Simulation summary

## CuInGaTe4 [P222, #16]
MACE-MPA-0 (machine-learned potential) results
volume: 32.1 Å³/atom

## Zn3SSe2 [Cc, #9]
GGA-PBEsol results
volume: 21.2 Å³/atom

## VW2Si6 [Immm, #71]
PET-OMat-S (machine-learned potential) results
volume: 13.4 Å³/atom

## WPt2 [C2/m, #12]
r²SCAN results
volume: 15.2 Å³/atom

## Cs2CuAuCl6 [I4/mmm, #139]
MACE-MPA-0 (machine-learned potential) results
volume: 30.5 Å³/atom

## Pd5Se4 [P2_1/c, #14]
vdW-DF2 results
volume: 21.5 Å³/atom

## Cu6ZnO8 [Fm-3m]
GAM results
volume: 13.3 Å³/atom

## Ge3Si4C3 [Cm, #8]
r²SCAN results
volume: 14.3 Å³/atom

## Cu2HgSnTe4 [Fmm2]
SG4 results
volume: 29.4 Å³/atom

## Co2PtNi2Al5 [P4/mmm, #123]
r2SCAN+rVV10 results
volume: 12.0 Å³/atom

## FeAl6Si2 [P-62m, #189]
GGA-PBEsol results
volume: 15.1 Å³/atom

## Y2IrNi [P2_1/m, #11]
GGA-PBEsol results
volume: 20.2 Å³/atom

## RuIr2 [Immm, #71]
r²SCAN results
volume: 14.0 Å³/atom

## Sb2InSe4Cl [P-1, #2]
GGA-PBEsol results
remark: doubtful
volume: 25.5 Å³/atom

## MgAg2GeO4 [I-4, #82]
vdW-DF-C09 results
volume: 13.8 Å³/atom

## Co8Fe5RuNi2 [Fmm2, #42]
GGA-PBEsol results
volume: 10.8 Å³/atom

## TaNb3Ir5 [Imm2]
MACE-MPA-0 (machine-learned potential) results
volume: 16.0 Å³/atom

## ZnCdSb2Te4Cl2 [C2/m, #12]
GGA-PBEsol results
volume: 29.0 Å³/atom

## ZrFeNiPd3 [R3m, #160]
GGA-PBEsol results
volume: 15.0 Å³/atom

## MoAl2Cu3 [C2, #5]
PET-OMat-S (machine-learned potential) results
volume: 13.7 Å³/atom

## ordered Ta1.75Nb0.25Au [I4mm, #107]
r²SCAN results
volume: 17.7 Å³/atom

## YRhZn4 [F-43m, #216]
CAM-B3LYP results
volume: 15.6 Å³/atom

## Hf2Rh2In [P4/mbm, #127]
r²SCAN results
volume: 18.4 Å³/atom

## In3Al3SeSTe4 [Cm, #8]
HSE06+D3 results
volume: 32.1 Å³/atom